First-principles data

[r2SCAN+rVV10] Pca21 HfO2(100) on I-42d CuBS2(101): interfacial work of separation = 0.852 J m⁻², minimum distance across the interface d_min = 1.91 Å, interfacial dipole = -0.0895 eV
[r2SCAN+rVV10] F-43m CdS(100)/Fd-3m ZnGa2O4(100) stack, fit 2: interfacial work of separation = 2.01 J m⁻², minimum distance across the interface d_min = 2.26 Å, interfacial dipole = 0.325 eV